First-principles data

formula & symmetry & case & method & remark & result \\
\hline
rock-salt TiN & Fm-3m, #225 & (110) biaxial strain, ε = -1% & DFT (PBEsol) & - & DOS near EF (about ±0.2 eV) 0.396 states/eV per atom; average Fermi velocity 7.397 10⁵ m/s; E_strained − E_unstrained 3.611 meV atom⁻¹; mean in-plane stress σ∥ (positive = tensile) -6.418 GPa \\
ordered Ge0.2Si0.8C & R3m, #160 & - & optB88-vdW & - & DOS near EF (about ±0.2 eV) 0.168 states/eV per atom \\
InGaNAs & Pm, #6 & - & DFT (PBEsol) & - & DOS near EF (about ±0.2 eV) 0.108 states/eV per atom \\
Sr2ZrRuO6 & P4/mmm, #123 & under an applied pressure of 8 GPa & r2SCAN+rVV10 & doubtful & DOS near EF (about ±0.2 eV) 0.194 states/eV per atom; largest atomic spin magnetic moment 1.458 μB \\
Nb2MnSi6 & C222, #21 & (001) biaxial strain, ε = +1% & DFT (PBE) & - & DOS near EF (about ±0.2 eV) 0.259 states/eV per atom; spin polarization near the Fermi level -47.44 %; largest atomic spin magnetic moment 1.012 μB; E_strained − E_unstrained 2.771 meV atom⁻¹; mean in-plane stress σ∥ (positive = tensile) 3.377 GPa \\
HfTa3Al2C2 & P3m1 & - & DFT-LDA & - & DOS near EF (about ±0.2 eV) 0.327 states/eV per atom \\
A15 Zr3Sn & - & - & DFT (PBEsol) & - & DOS near EF (about ±0.2 eV) 1.384 states/eV per atom \\
TaSi3C4 & Cm, #8 & at the lattice parameters of GeSi3C4 & GFN1-xTB (tight binding) & - & DOS near EF (about ±0.2 eV) 0.543 states/eV per atom \\
ZrNbF6 & Fm-3m, #225 & - & TPSS & - & DOS near EF (about ±0.2 eV) 1.087 states/eV per atom \\
CoNi3GeSi3 & Pm, #6 & under an applied pressure of 3 GPa & DFT-LDA & - & DOS near EF (about ±0.2 eV) 0.275 states/eV per atom \\
InSb & Pmmn, #59 & (100) biaxial strain, ε = +1% & DFT-LDA & - & DOS near EF (about ±0.2 eV) 0.647 states/eV per atom; average Fermi velocity 7.954 10⁵ m/s \\
ScSb & Fm-3m, #225 & under an applied pressure of 16 GPa & DFT (PBEsol) & - & DOS near EF (about ±0.2 eV) 0.179 states/eV per atom; average Fermi velocity 7.820 10⁵ m/s \\